Crystal  Space group  System  Functional  E_f [eV]
GaAlO3  R3c  neutral O vacancy, O-rich  DFT-HSE06  5.7
Li2TaNbO6  R3  neutral Ta vacancy, Ta-rich  DFT-r2SCAN  14.6
KSr4GaAs2Te3  P42/m, tetragonal  neutral v_Te, Te-rich  r2SCAN+rVV10  4.1
In5SnSb3Te  P1  neutral Te vacancy, Te-rich  HSE06+D3  2.9
ScInO3  R3c, rhombohedral  neutral v_O, O-rich  DFT-r2SCAN  5.0
TlZnO(AsO4)  Pnnm, orthorhombic  neutral v_Zn, Zn-rich  DFT-r2SCAN  5.7
Y7Rh2Te2  Imm2, orthorhombic  neutral v_Y, Y-rich  DFT-r2SCAN  1.9
Zn25Be2S26  Imm2  neutral Zn vacancy, Zn-rich  DFT-r2SCAN  0.6
Zn2Sn5P8  P-42m  neutral Zn vacancy, Zn-rich  DFT-r2SCAN  3.3
TaNbC  Pnma  neutral C vacancy, C-rich  DFT-r2SCAN  3.3
CuAl3O6  R-3  neutral O vacancy, O-rich  DFT-r2SCAN  2.3
Sr8NiFe6RhO24  P4/mmm, tetragonal  neutral v_O, O-rich  DFT-r2SCAN  0.9
BaPtSb  I41md, tetragonal  neutral v_Ba, Ba-rich  DFT-r2SCAN  4.3
CaZn2As2  P-3m1  neutral Ca vacancy, Ca-rich  r2SCAN+rVV10  3.8
RbRu2O6  P63/mcm, hexagonal  neutral v_O, O-rich  DFT-r2SCAN  1.1
Li8BaPt4  I4/mmm, tetragonal  neutral v_Pt, Pt-rich  DFT-r2SCAN  2.4
NaBa2Sr2SiS4  I-4, tetragonal  neutral v_S, S-rich  DFT-r2SCAN  5.0
Cs2Ag3Cu3Ge8Si6S24  P2, monoclinic  neutral v_Ge, Ge-rich  r2SCAN+rVV10  2.3
La6Pd7Se3  P4/mmm, tetragonal  neutral v_Se, Se-rich  DFT-r2SCAN  4.8
AgCu3Mo2Te8  C2  neutral Cu vacancy, Cu-rich  DFT-r2SCAN  1.1
K4AgBiSe  Imma, orthorhombic  neutral v_Ag, Ag-rich  r2SCAN+rVV10  0.9
FeV3N4  P-6m2, hexagonal  neutral Va_N, N-rich  DFT-r2SCAN  0.5
Ba3Ge2Si2Te  Cm  neutral Te vacancy, Te-rich  r2SCAN+rVV10  3.9
Zr12O23  P1, triclinic  neutral v_Zr, Zr-rich  DFT-r2SCAN  3.3
HfPtSn  F-43m, cubic  neutral v_Hf, Hf-rich  DFT-r2SCAN  4.9
Mo3Ga2B4  Immm, orthorhombic  neutral v_Ga, Ga-rich  DFT-r2SCAN  -0.1
NaSr4SnSe2S2  P-42m, tetragonal  neutral v_Se, Se-rich  DFT-r2SCAN  5.1
ThPtIn  P-62m, hexagonal  neutral v_In, In-rich  DFT-r2SCAN  2.2
LuCdAsSe  Pnma  neutral Se vacancy, Se-rich  r2SCAN+rVV10  3.4
FeTi6N4  Cmcm, orthorhombic  neutral v_N, N-rich  DFT-r2SCAN  3.6
MgInSbTe  I212121, orthorhombic  neutral v_Te, Te-rich  r2SCAN+rVV10  3.1
FeIr2  Immm, orthorhombic  neutral v_Fe, Fe-rich  DFT-r2SCAN  2.1